DFT results

Task: estimate the r²SCAN result for orthorhombic Ga4AlP2As3 [Imm2] ((010) plane strained biaxially by +2.4%).
Answer: lattice constant a 4.045 Å, lattice constant b 3.907 Å, lattice constant c 28.53 Å, density 4.364 g/cm³, mean distance to the nearest neighbour 2.430 Å and shortest distance from Ga to its first shell of neighbours 2.396 Å

Task: estimate the r²SCAN result for monoclinic strontium tin chloride Sr2SnCl8 [C2/m].
Answer: mean distance from the Cl site to its first shell of neighbours 2.706 Å